optB88-vdW//rev-vdW-DF2 predicts that the reaction HI* → H* + I* on Al/Cu-terminated θ-CuAl2(101) (remark: not checked against measurements) has a reaction energy (each species adsorbed separately) of -1.67 eV. HSE06-D3(BJ)//r²SCAN+rVV10 gives the reaction O-H* + SiMe(NMe2)3 → O-SiMe(NMe2)2* + HNMe2 (first ligand exchange) on a-SiO₂ slab with a surface OH concentration of 4.1 per nm² (1.45 nm² supercell) (remark: one patch of a glass that a learned potential made) a theoretical gap of the thin slab with its surface states (before the step) of 7.32 eV, a highest occupied level of the slab (before the step, relative to vacuum) of -9.10 eV, a lowest unoccupied level of the slab (before the step, relative to vacuum) of -1.78 eV, a theoretical gap of the thin slab with its surface states (at the transition state) of 4.94 eV, a theoretical gap of the thin slab with its surface states (after the step, with any gaseous product gone) of 4.98 eV and a highest occupied level of the slab (after the step, with any gaseous product gone, relative to vacuum) of -6.23 eV. PBE0-D3(BJ)/SMD//B3LYP-D4 predicts that the aqueous oxidation of the Si-Si bond of Si(SiH3)3-SiH3 (a cluster model of silicon) by H2O2 with F⁻ (3 further explicit waters, etchant at 1 mol/L, its parts already together, multistep oxidation) (remark: this method missed its lab check; no saddle was found, so a constrained structure stands in for it) has a Gibbs energy of the first transition state relative to the separated reactants (Si-F forms and Si-Si breaks, 25 °C) of 69.4 kJ/mol. r²SCAN+rVV10 predicts that a surface N atom (bonded to 2 H, and to O of the adsorbate; donating an H bond to O; 0.7 Å above the adsorbate-free surface's top heavy atom) beside reacted O3 (split into O2 (on Si) and H2NO (with NH2 from the slab, with no bond to the surface)) on amorphous Si₂N₂O terminated with 1.7 NH₂, 3.4 OH and 3.4 NH per nm² (adsorption density 0.85 nm⁻²) (remark: one small patch, and a learned potential made the glass; the surface is metastable, as it has a lower form; other products may be lower) has a shortest bond length N-H of 1.02 Å, a longest bond length N-H of 1.03 Å, a bond length N-O (to the adsorbate) of 1.25 Å and a hydrogen-bond length from H to its acceptor (donated to O) of 1.94 Å. PBEsol on HSE06 geometries gives the complex formed by a chlorine-on-carbon substitution and an arsenic-on-silicon substitution in 4H-SiC (4H polytype, charge +1, spin 1/2, on the hexagonal site of C and the hexagonal site of Si, about Cs symmetry, nucleus: Si with 4 C at 1.89 to 1.90 Å, 2.65 Å from the atom with the most spin) a net spin on the atom (in its Voronoi cell) of 0.046 electrons. HSE06 on r²SCAN geometries predicts that an O atom (bonded to 1 In, 1 Ga and 2 Zn; 3.60 Å from the defect) at an O vacancy holding one H (charge -1; as H on metal; the missing O was bonded to 1 In and 3 Zn; nearest metals Zn at 1.7 Å, In at 1.8 Å, Zn at 2.2 Å, Zn at 2.5 Å and Zn at 3.5 Å) in amorphous In-Ga-Zn-O (In:Ga:Zn = 1:1:2) (remark: such values missed their lab check; a learned potential made the glass; it may ionize in a larger cell; metals trap two of the electrons, and in HSE06 such forms are almost never as stable as charge +1) has a quadrupole coupling C_Q of ¹⁷O of -2.23 MHz. DD-r²SCAN gives Al on Ge's site next to Ga on Ge's site in rutile GeO2 (space group P42/mnm) (in its lowest form at each charge) (remark: the supercell may bias an open shell's anisotropy; not checked against measurements) a lowest principal value of the elastic dipole (positive if it expands the crystal) (charge 0) of -2.6 eV, a middle principal value of the elastic dipole (positive if it expands the crystal) (charge 0) of 9.4 eV and a highest principal value of the elastic dipole (positive if it expands the crystal) (charge 0) of 16.8 eV. optB88-vdW//rev-vdW-DF2 gives the reaction Pt(MeCp)(CH3)3(g) + 26 H2O2(g) → Pt(s) + 9 CO2(g) + 34 H2O(g) (remark: this method missed its lab check, putting depositions too far uphill) an electronic reaction energy of -81.18 eV, a reaction free energy with each gas at 1 bar (200 °C) of -91.75 eV, a reaction free energy with each gas at 1 bar (300 °C) of -93.85 eV and a reaction free energy with each gas at 1 bar (400 °C) of -95.89 eV. r2SCAN predicts that the complex formed by substitutional tin and substitutional platinum in diamond cubic Si (minimum-energy configuration at every charge state) (remark: the spin is unsure) has a relaxation volume (charge 0) of 9.5 Å³, a slope of the formation energy with tensile biaxial strain in the (001) plane (charge 0, minimum over orientations) of -152 meV/%, a slope of the formation energy with tensile biaxial strain in the (001) plane (charge 0, maximum over orientations) of -34 meV/%, a slope of the formation energy with tensile strain under uniaxial stress along [110] (charge 0, minimum over orientations) of -163 meV/% and a slope of the formation energy with tensile strain under uniaxial stress along [110] (charge 0, maximum over orientations) of 21 meV/%. r2SCAN gives a freestanding 1.19-nm-thick (111)-oriented thin film of Au (space group Fm3̄m) (thickness: 5 atomic layers, top-side adsorbate: ordered H at 6.8 atoms/nm², temperature: 300 K, transport direction: [101̄]) (remark: not checked against measurements; the adsorbed layer is unstable against desorbing as molecules) a ballistic conductance per width (Fermi level shifted by -0.2 eV) of 10.0 G₀/nm, a ballistic conductance per width (Fermi level shifted by -0.1 eV) of 10.2 G₀/nm, a ballistic conductance per width (Fermi level shifted by +0.1 eV) of 10.1 G₀/nm and a ballistic conductance per width (Fermi level shifted by +0.2 eV) of 10.4 G₀/nm. r²SCAN with a full core hole gives an O atom (of a hydroxyl; neighbours Ga at 1.96 Å (which has 5 O), In at 2.13 Å (6 O); H at 0.989 Å; 0.99 Å from the defect) at interstitial H (charge +1; as a hydroxyl; nearest metals Ga at 2.5 Å, Ga at 2.6 Å, In at 2.7 Å, Ga at 3.2 Å and Ga at 3.4 Å) in amorphous In-Ga oxide (In:Ga = 1:5) (1 eV broadening, energy scale calibrated to ZnO's measured peak) (remark: such values missed their lab check; a learned potential made the glass; includes a lasting rearrangement of the glass) an onset of the O K-edge absorption (where the cross-section reaches 0.25 Mb) of 533.43 eV, a centroid of the O K-edge absorption (over 528 to 548 eV) of 539.85 eV, a peak energy of the O K-edge absorption (1st of 2 peaks) of 536.5 eV and a peak energy of the O K-edge absorption (2nd of 2 peaks) of 539.9 eV. RPBE//r²SCAN+rVV10 predicts that a neutral S atom on Si's site in Si(001)-(2×1):Br (2.36 nm² surface cell) (remark: r2SCAN+rVV10 missed its lab check) has a segregation energy from the ninth atomic layer to the third atomic layer (between the dimer rows) (negative if favourable) of 0.12 eV, a segregation energy from the ninth atomic layer to the fourth atomic layer (between the dimer rows) (negative if favourable) of 0.00 eV, a segregation energy from the ninth atomic layer to the fourth atomic layer (under a dimer row) (negative if favourable) of -0.10 eV, a segregation energy from the ninth atomic layer to the sixth atomic layer (negative if favourable) of 0.00 eV and a segregation energy from the ninth atomic layer to the top atomic layer, with that site's Br gone to the gas as ½ Br2 (negative if favourable) of -0.50 eV. LDA on r²SCAN+rVV10 geometries gives a t-ZrO₂ (101) slab in vacuum (P42/nmc, 6 cation layers) (indices referred to a 3.6 × 3.6 × 5.2 Å cell, clean surfaces, 2 Dy substituting for Zr and 1 O vacancy per 45 Å² surface cell, dopants in the second cation layer from the surface) (remark: the same calculation in r2SCAN+rVV10 missed its lab check; the doped film is only metastable with the dopants in the middle) a segregation energy from the film's middle (negative if favorable) of -0.405 eV per Dy. ωB97M-V/SMD//B3LYP-D4 with no outer waters predicts that the aqueous conversion of [Ga(C5H10NO2S)(H2O)4]²⁺ (octahedral, singlet, ligand bound by 1 amine N and 1 carboxyl O) to [Ga(C5H11NO2S)(OH)(H2O)4]²⁺ (octahedral, singlet, ligand bound by 1 carboxyl O, protonated at amine N) (balanced by liquid water; ligand, in any protonation state: L-methioninate) (remark: not checked against measurements) has a standard Gibbs energy change at 25 °C of 12.4 kJ/mol. r²SCAN+rVV10 gives a surface Hf atom (bonded to 6 O, and to N of the adsorbate; 1.1 Å below the adsorbate-free surface's top heavy atom) beside intact adsorbed HNMe2 on pristine monoclinic HfO₂(1̄11) (adsorption density 0.76 nm⁻²) a shortest bond length Hf-O of 2.08 Å, a longest bond length Hf-O of 2.30 Å and a bond length Hf-N (to the adsorbate) of 2.37 Å. HSE06 gives interstitial H near the interface of Si2N2O on Si(001) (0.5 Å into the Si from interface 1, bonded to 1 Si at charge +1, bonded to 1 Si at charge -1) (remark: one site in one model; a metastable level; includes a wider rearrangement of the stack; this method missed its lab check; includes rebonding) a vertical level above valence band of Si (charge 0 to +1) of 0.42 eV, a relaxation energy after the vertical transition (charge 0 to +1) of 0.63 eV and a mass-weighted displacement ΔQ between the charge states (+1/0) of 10.3 amu^½ Å. LC-ωPBE-D3(BJ)/SMD//B3LYP-D4 with no outer waters predicts that the complexation equilibrium [Ge(H₂O)₄]²⁺ + C₄H₄O₆²⁻ ⇌ [Ge(C₄H₄O₆)(H₂O)] + 3 H₂O in water (ligand, in any protonation state: L-tartrate) (remark: the same calculation in ωB97M-V/SMD missed its lab check; the method's mean absolute error on like measurements is 10.4 log units) has a log10 of the binding constant at 25 °C of 29.0. r2SCAN gives an O atom (bonded to 4 In; to 2 In and 1 Ga without the defect; 1.73 Å from the defect) at an O vacancy (charge +2; the missing O was bonded to 4 In; nearest metals In at 2.0 Å, In at 2.3 Å, In at 2.5 Å, In at 2.6 Å and In at 3.1 Å) in amorphous In-Ga-Zn-O (In:Ga:Zn = 4:1:1) (remark: such values missed their lab check; a learned potential made the glass; includes a lasting rearrangement of the glass) a quadrupole coupling C_Q of ¹⁷O of 3.72 MHz and a field-gradient asymmetry η of 0.34. HSE06-D3(BJ)//r²SCAN+rVV10 predicts that the reaction OH* + phenol → OPh* + H2O (surface group's replacement) on hydroxylated hexagonal La₂O₃(0001) at a coverage of 10.0 OH per nm² (1.20 nm² surface cell) (remark: not checked against measurements; a barrierless path may exist; a higher saddle may lie on the way; the product isn't quite the equation's; the saddle covers only a later part of the step) has an activation barrier (from an intermediate) of 0.04 eV, a transition-state energy (relative to the separated reactants) of -1.35 eV and an overall barrier (largest rise from any state to a later one, desorption included) of 0.68 eV. a collision-limit estimate on ωB97M-V//PBE0-D3(BJ) predicts that the gas-phase reaction [La(NHMe)3]2 → 2 La(NHMe)3 (remark: not checked against measurements) has a log10 of an upper bound on the high-pressure rate constant in s⁻¹ (300 °C) of 0.0 and a log10 of an upper bound on the high-pressure rate constant in s⁻¹ (400 °C) of 2.8. rev-vdW-DF2 gives SiH₄ adsorbed on a CoSi₂(111) slab, Si-terminated and precovered with 3.4 EtCp per nm² (surface cell area 1.49 nm²) (remark: the layer has a lower arrangement that the search missed) a net Bader charge on the adsorbate of 0.00 e, a work function change on adsorption of 0.05 eV and a highest harmonic wavenumber of the adsorbate of 2197 cm-1. HSE06-D3(BJ)//r²SCAN+rVV10 predicts that the etch step (*Ge)GeF3 + F(g) → *Ge• + GeF4(g) (F• breaking the last Ge-Ge back bond) on Ge(111) with one H bonded to every outermost Ge atom (1.25 nm² surface cell) (remark: not checked against measurements) has a reaction energy (from the separated reactants to the separated products, at the best site found) of -2.11 eV. rev-vdW-DF2 predicts that an ordered monolayer of the sulfonic acid C4H10O3S (R-SO3H → RSO3* + H*, R = butyl, H* on a surface anion) on pristine (110) surface of rutile TiO₂ (molecular coverage 3.49 nm⁻², 2 per periodic cell) (remark: not checked against measurements; sensitive to the slab's thickness) has a reaction energy per molecule (from the uncoated surface and the gas, negative if favourable) of -2.13 eV and a reaction energy per area (from the uncoated surface and the gas, negative if favourable) of -7.4 eV/nm². HSE06 gives O-containing Si_3≡Si dangling-bond site near the nitrided SiO₂/Si(001) interface (1.4 Å deep in Si, measured from interface 1) (remark: one site in one model; the passivant also bonds to other atoms; the defect moves or rebonds away from this site) a net spin moment (charge state +1) of 0.00 μB, a length of the O atom's shortest bond, to Si (charge state +1) of 1.602 Å and an intrinsic atomic orbital (IAO) charge of the O atom (charge state +1) of -0.85 e. r2SCAN gives Zr substituting for Ni at the Σ5 (310)[001] symmetric tilt grain boundary in CsCl-type NiAl (one Zr atom per 0.52 nm² of boundary, pulled along its normal at 0 K with the lateral lattice held, 112-site bicrystal 5.7 Å across at its narrowest with boundaries 13 Å apart, strain counted from the clean bicrystal's length) a distance between the Ni-Ni neighbours that the load stretches most (at 0% strain) of 2.37 Å and a radius of the largest void, to the nearest nucleus (at 0% strain) of 2.1 Å. PBE0-D3(BJ)//ωB97X-D3(BJ) predicts that the gas-phase dissociative ionization e⁻ + Hf(NMe2)2(OEt) → Hf(NMe2)(OEt) + NMe2⁺ (rearranged) + 2 e⁻ (remark: not checked against measurements) has a thermochemical threshold energy at 0 K of 9.64 eV. TASK predicts that an Al-vacancy defect near the interface of pseudomorphically strained Al₀.₅Ga₀.₅N on GaN(0001) (GaN (0001̄) N-face against Al₀.₅Ga₀.₅N, interface 2, 1.0 Å into Al₀.₅Ga₀.₅N, site bonded to 4 N) (remark: one site in one model; one charge is only metastable; the defect moves or rebonds away from this site; a broken-symmetry spin state; the same calculation in HSE06 missed its lab check) has a transition level above valence band of GaN (+2/+1) of -0.31 eV. RPBE gives C diffusion along the Σ3 (110) twist grain boundary in bcc Mo (remark: the same calculation in r2SCAN missed its lab check) a segregation energy from its most stable site in bulk Mo (negative if bound) of -1.17 eV. LAK on r²SCAN geometries gives an O atom (bonded to 4 Zn; 2.83 Å from the defect) at an O vacancy holding one H (charge +1; as H on metal; the missing O was bonded to 5 Zn; nearest metals Zn at 2.1 Å, Zn at 2.1 Å, Zn at 2.4 Å, Zn at 2.4 Å and Zn at 2.8 Å) in amorphous Ga-Zn oxide (Ga:Zn = 1:5) (remark: such values missed their lab check; a learned potential made the glass) a quadrupole coupling C_Q of ¹⁷O of 2.52 MHz. r²SCAN+rVV10//rev-vdW-DF2 predicts that the elementary step TaF₅* → TaF₄* + F* on the Al termination of Al₃Ta(110) at 17.9 nm⁻² Ta precoverage (surface cell area 1.4 nm²) (remark: the same calculation in rev-vdW-DF2 missed its lab check on clean surfaces' barriers) has an energy of the transition state relative to the gas-phase reactant of -5.21 eV and an energy of the transition state less that on the clean surface, both relative to the gas of -2.78 eV. DD-RSH-CAM gives a bismuth-on-tellurium substitution in sphalerite ZnTe (remark: this method missed its lab check on levels) an emission width at 300 K (electron capture at charge 0) of 0.31 eV. RPBE predicts that silicon at the coincidence-lattice interface of iridium (111) with the aluminum-terminated (0001) face of α-phase Al₂O₃ (1 solute per 0.77 nm², 3:1 surface unit cell match, twist angle 30°, Al₂O₃ strain -1.1% and -1.1%) (remark: not checked against measurements; an idealized interface, with no sites tried inside the Al2O3; the cell's two interfaces act on each other across the thin layer) has a segregation energy from a substitutional site in bulk Ir (negative if bound) (most stable site) of -1.58 eV.